DFT results

r2SCAN predicts that the (221) surface of L12 TiIr3 [Pm-3m] has an electron work function of 4.71 eV. r2SCAN predicts that a (130)-oriented surface of ScPt2Si (scandium platinum silicide) [Cmcm, orthorhombic] has an electron work function of 4.37 eV. r2SCAN predicts that a (011)-oriented surface of Pd4SnSb (palladium tin antimonide) [Pnma, orthorhombic] has an electron work function of 4.50 eV. r²SCAN+rVV10 gives a (100)-oriented surface of intermetallic La3Pd4Al7 [C2/m, monoclinic] an electron work function of 3.20 eV. r²SCAN+rVV10 predicts that a (111)-oriented surface of intermetallic LaAg2Bi2 [Cmcm, orthorhombic] has an electron work function of 3.93 eV. r2SCAN predicts that a (10-12)-oriented surface of intermetallic CaZn2 [P6_3/mmc, hexagonal] has an electron work function of 2.79 eV. r2SCAN gives a (100)-oriented surface of intermetallic La5Sn4 [Pnma, orthorhombic] an electron work function of 2.71 eV. r2SCAN predicts that the (211) surface of Nb6Si5 [Ibam] has an electron work function of 4.28 eV. r2SCAN predicts that a (101)-oriented surface of ZrNb5C5 (zirconium niobium carbide) [C2/m, monoclinic] has an electron work function of 3.69 eV. r2SCAN gives the (331) surface of C15 CaAl2 [Fd-3m] an electron work function of 3.21 eV. r2SCAN gives a (01-12)-oriented surface of intermetallic Zn5Al7 [P-3m1, trigonal] an electron work function of 4.26 eV. r2SCAN gives the (151) surface of Sc3Sn7 [Cmmm] an electron work function of 4.09 eV. r2SCAN predicts that the (010) surface of Y2AlH2 [Cmcm] has an electron work function of 3.68 eV. PBEsol predicts that a (11-20)-oriented surface of Zr3N2 (zirconium nitride) [R-3c, rhombohedral] has an electron work function of 3.25 eV. r2SCAN gives a (100)-oriented surface of intermetallic LiDy2Ir2 [Immm, orthorhombic] an electron work function of 3.25 eV. r2SCAN predicts that a (010)-oriented surface of Ca4Ni4Ge3 (calcium nickel germanide) [Cmcm, orthorhombic] (NSP calculation) has an electron work function of 2.56 eV.